DFT results

crystal	symmetry	case	theory	result
monoclinic CsRbHf4Zr4N10	P2/m	-	r²SCAN+rVV10	bulk modulus 175 GPa
orthorhombic TaRh4In3	Pmmn	-	GGA-PBEsol	density ρ 12.11 g/cm3; electronic density of states at the Fermi level N(EF) 0.38 per eV per atom
triclinic MoTe6O6F30	P-1	-	r2SCAN meta-GGA	ion-clamped dielectric constant (r²SCAN) 2.49
cubic K4Ge2Te	Fd-3m	-	r²SCAN+rVV10	net magnetic moment μ 0.00 Bohr magnetons per atom
triclinic In31Bi29O	P1	-	r²SCAN+rVV10	density ρ 8.72 g/cm3; energy relative to competing phases 36 meV atom⁻¹; E_coh 2.66 eV/atom; electronic density of states at the Fermi level N(EF) 0.25 per eV per atom
rhombohedral NaTi5O4	R3m	-	r²SCAN+rVV10	net magnetic moment μ 0.03 Bohr magnetons per atom
trigonal HgSb2O6	P-31m	-	HSEsol	calculated band gap 2.23 eV
monoclinic Zr6N5	C2/m	(10-1) surface	r2SCAN meta-GGA	surface energy 1.60 J/m^2
monoclinic CsHf2Te3Se	P21/m	-	DFT-LDA	ΔEf -1.02 eV/atom
monoclinic NaRh3O6	C2/m	-	r2SCAN meta-GGA	density ρ 5.43 g/cm3; energy relative to competing phases 89 meV atom⁻¹; electronic density of states at the Fermi level N(EF) 0.50 per eV per atom
tetragonal OsIr2	I4/mmm	-	r²SCAN+rVV10	shear modulus 263 GPa; E 648 GPa
orthorhombic Hf2Zr3Ge5	Cmcm	-	r2SCAN meta-GGA	bulk modulus 133 GPa
cubic ZrOsTe	F-43m	-	r2SCAN meta-GGA	ΔEf -0.55 eV/atom
tetragonal FeNi2Zn	P4/mmm	-	r2SCAN meta-GGA	largest atom-resolved magnetic moment 3.06 μB; magnetisation μ0M 1.04 T; absolute DOS spin polarization at EF 66 %; E(lowest non-FM order) − E(FM) 27 meV per magnetic atom
tetragonal SrCu2O2	I41/amd	compare: mixture	PBEsol against the same mixture relaxed again	PBEsol energy relative to the mixture of competing phases 25 meV atom⁻¹
rhombohedral Er3NiPd	R3	-	r2SCAN meta-GGA	density ρ 9.92 g/cm3; energy relative to competing phases 28 meV atom⁻¹; electronic density of states at the Fermi level N(EF) 0.93 per eV per atom